First-principles data

compound, space group, theory, d(log moment)/d(log volume), bulk modulus [GPa]
BaCoAgP, No. 129, DFT (r2SCAN), 1.63, 56.3
Cu₂Mn₃TiS₈, No. 166, DFT (r2SCAN), 0.74, 87.5